potassium lithium telluride (KLiTe) (space group No. 129), (001)-oriented surface by r2SCAN -> E_vac − E_VBM 3.29 eV